First-principles data

[rev-vdW-DF2] GaAsTe in P21, no. 4: cell volume per atom = 28.1 Å^3/atom
[r2SCAN] hexagonal FeGe in P6/mmm (remark: the magnetic order is undecided): net magnetic moment μ = 0.00 μ_B/atom [experiment: FeGe (B20, P213): saturation moment per atom = 0.5 μB (bulk, field-saturated helimagnet)]
[r2SCAN] Ti2SiO6 in Fdd2, no. 43: cell volume per atom = 11.3 Å^3/atom
[HSE06] K2PtI2F2 in Immm, no. 71: computed VBM–CBM gap = 1.13 eV
[PBE] TmIr3B3 in P63/m, no. 176: density ρ = 14.26 g/cc, energy relative to the most stable decomposition products = 121 meV atom⁻¹, Fermi-level density of states = 0.38 per eV per atom
[r2SCAN+U] BeV2O4 in P21/c, no. 14: formation energy per atom = -2.66 eV/atom
[r2SCAN] (111) V3Al surface in Pm-3m, no. 221: E_vac − E_F = 4.59 eV
[r2SCAN] K2NaInF6 in Fm-3m, no. 225: cell volume per atom = 15.6 Å^3/atom
[r2SCAN] Fe4AlGe3 in R3, no. 146: cell volume per atom = 12.9 Å^3/atom
[PBE] Eu2O(OH)Cl in C2/m, no. 12: density ρ = 5.67 g/cc, energy relative to the most stable decomposition products = 100 meV atom⁻¹, cohesive energy per atom = 4.59 eV/atom, Fermi-level density of states = 0.13 per eV per atom
[r2SCAN] Tl2ZnBr4 in P42/mcm, no. 132: cell volume per atom = 32.8 Å^3/atom
[PBEsol+DMFT at 600 K] Li3Ni2RuO6 in C2/m, no. 12, double counting: following, kelvin: 600: magnetic-ion share of the DOS at whichever edge of that gap has the smaller share = 56 %